At the PBE level, quartz (O2Si) (No. 154) shows an energy relative to the P6222 phase of -3.06 meV/atom.